DFT results

cubic NaAg3I4 in P-43m, (001)-plane biaxial strain: +1.5% by DFT (r2SCAN) -> electron effective mass 0.24 m0
rhombohedral La2GaYO6 in R-3 by MACE-MPA-0 (machine-learned potential) -> modulus of rigidity (Hill average) 42.94 GPa, aggregate Young's modulus Y (VRH) 115.4 GPa, elastic stiffness coefficient c11 224.0 GPa, elastic stiffness coefficient c12 103.2 GPa, elastic stiffness coefficient c13 63.74 GPa, elastic stiffness coefficient c33 202.0 GPa
orthorhombic Pb2SbNbO6 in Amm2, (001)-plane biaxial strain: +1.6% by DFT (PBEsol) -> maximum distance from Sb to its first-shell neighbors 2.127 Å, out-of-plane strain normal to (001) -0.670 %
orthorhombic TaTiSi2 in Cmmm by PW91 (remark: doubtful: it includes the strain energy of another functional's geometry) -> ΔEf -0.35 eV atom⁻¹
PbGeMoO6 in P312 by HSE03 -> theoretical E_gap 1.51 eV
monoclinic ordered Sn0.4Ge0.6Te in C2/m, (001)-plane biaxial strain: +1% by MACE-MPA-0 (machine-learned potential) -> volume 29.6 A^3/atom
Y3LuO6 in R3 by hybrid DFT (HSE06) -> theoretical min. direct gap 6.088 eV
orthorhombic TiVO4 in Cmmm by DFT (LDA) -> DOS within ~0.2 eV of EF 0.511 states/eV per atom, spin polarization around the Fermi energy 88.83 %, maximum site-projected spin moment 0.891 Bohr magnetons
orthorhombic ordered AlP0.75As0.25 in Pmm2 by DFT (LDA) -> bulk modulus B 86 GPa
tetragonal CuCd2GaSe4 in I-42m by DFT (PBE) (remark: doubtful: the gap is so narrow that the bands may be crossed or inverted) -> theoretical E_gap 0.05 eV
tetragonal Pb2HfSnO6 in P4/mmm by DFT (PBE) -> theoretical min. direct gap 2.194 eV
tetragonal LaIrGe in I4_1md, -1.6% uniaxial strain parallel to [001] by PET-OMat-S (machine-learned potential) -> volume 23.0 A^3/atom
Pb3GeSSe2Te, sheet, +1.5% uniaxial strain along a shortest lattice vector by GLLB-SC -> orientationally averaged effective hole mass (harmonic average) 0.272 m0
Cu3Au-type Pt3Sn, (110)-plane biaxial strain: -0.75% by PET-OMAD-S (machine-learned potential) -> strain-induced change in total energy 1.537 meV atom⁻¹, half-trace of the in-plane stress tensor (compression negative) -2.011 GPa
cubic PbZrO3 in Pm-3m by hybrid DFT (HSE06) -> theoretical min. direct gap 3.477 eV
hexagonal diamond Si in P63/mmc, +3.6% biaxial strain in the (0001) plane by DFT (PBEsol) -> lowest optical phonon frequency at Γ (imaginary shown as negative) 93.24 cm-1